monoclinic zirconia, Al_Zr–Cl_O center, lowest formation energy configuration for each q
functional: HSE06
remark: the supercell may bias an open shell's anisotropy; unreliable, as a carrier is only weakly bound; not checked against measurements
slope of the formation energy with tensile biaxial strain in the (001) plane (charge -1, Fermi level at the valence band top): -24 meV/%
slope of the formation energy with tensile strain under uniaxial stress along [100] (charge -1, Fermi level at the valence band top): -60 meV/%

rutile GeO2 (P42/mnm), Al on Ge's site next to Ga on Ge's site, in its lowest form at each charge
functional: DD-r²SCAN
remark: the supercell may bias an open shell's anisotropy; not checked against measurements
slope of the formation energy with tensile biaxial strain in the (001) plane (charge 0): -85 meV/%
slope of the formation energy with tensile strain under uniaxial stress along [100] (charge 0): -22 meV/%

c-indium oxide, C_O–Sn_In center, lowest formation energy configuration for each q
functional: DD-r²SCAN
remark: the supercell may bias an open shell's anisotropy; not checked against measurements
slope of the formation energy with tensile biaxial strain in the (001) plane (charge 0, minimum over orientations): -61 meV/%
slope of the formation energy with tensile biaxial strain in the (001) plane (charge 0, maximum over orientations): -1 meV/%
slope of the formation energy with tensile strain under uniaxial stress along [110] (charge 0, minimum over orientations): -29 meV/%
slope of the formation energy with tensile strain under uniaxial stress along [110] (charge 0, maximum over orientations): 4 meV/%

periclase (magnesium oxide), Ti_Mg–Vac_Mg center, lowest formation energy configuration for each q
functional: DD-r²SCAN
remark: the supercell may bias an open shell's anisotropy; not checked against measurements
slope of the formation energy with tensile biaxial strain in the (001) plane (charge -2, Fermi level at the valence band top, minimum over orientations): -144 meV/%
slope of the formation energy with tensile biaxial strain in the (001) plane (charge -2, Fermi level at the valence band top, maximum over orientations): -103 meV/%
slope of the formation energy with tensile strain under uniaxial stress along [110] (charge -2, Fermi level at the valence band top, minimum over orientations): -67 meV/%
slope of the formation energy with tensile strain under uniaxial stress along [110] (charge -2, Fermi level at the valence band top, maximum over orientations): -41 meV/%